* BaFeO2 (P3121): PBEsol+DMFT at 600 K share of one kind of magnetic ion in the states at the poorer edge of the gap by DMFT 46 %
* monoclinic CaFeO$_{2}$ (C2/m): PBEsol+DMFT at 600 K share of one kind of magnetic ion in the states at the poorer edge of the gap by DMFT 80 %
* orthorhombic CaFe$_{2}$O$_{3}$ (Pmmn): PBEsol+DMFT at 600 K share of one kind of magnetic ion in the states at the poorer edge of the gap by DMFT 74 %
* orthorhombic Mo$_{2}$O$_{3}$ (Pbcn), double counting: following, bands: r2scan, kelvin: 600: r2SCAN+DMFT at 600 K share of one kind of magnetic ion in the states at the poorer edge of the gap by DMFT 87 %
* ZnMo2O4 (Fd-3m), double counting: following, bands: r2scan, kelvin: 600: r2SCAN+DMFT at 600 K share of one kind of magnetic ion in the states at the poorer edge of the gap by DMFT 0.00 %
* rhombohedral O$_{24}$Ti$_{15}$Y (R$\bar{3}$), double counting: following, bands: pbesol, kelvin: 600: PBEsol+DMFT at 600 K share of one kind of magnetic ion in the states at the poorer edge of the gap by DMFT 91 %
* monoclinic F$_{8}$Mn$_{3}$ (P2$_{1}$/c), double counting: following, bands: r2scan, kelvin: 600: r2SCAN+DMFT at 600 K share of one kind of magnetic ion in the states at the poorer edge of the gap by DMFT 84 %
* trigonal Al$_{2}$Se$_{4}$V (P$\bar{3}$m1), double counting: following, bands: r2scan, kelvin: 600: r2SCAN+DMFT at 600 K share of one kind of magnetic ion in the states at the poorer edge of the gap by DMFT 21 %
* triclinic Mn$_{2}$O$_{5}$Si (P$\bar{1}$), double counting: following, bands: pbesol, kelvin: 600: PBEsol+DMFT at 600 K share of one kind of magnetic ion in the states at the poorer edge of the gap by DMFT 62 %
* CaTi2O4 (Pmmn), double counting: following, bands: r2scan, kelvin: 600: r2SCAN+DMFT at 600 K share of one kind of magnetic ion in the states at the poorer edge of the gap by DMFT 0.00 %
* NaVSe2 (R-3m), double counting: following, bands: r2scan, kelvin: 600: r2SCAN+DMFT at 600 K share of one kind of magnetic ion in the states at the poorer edge of the gap by DMFT 80 %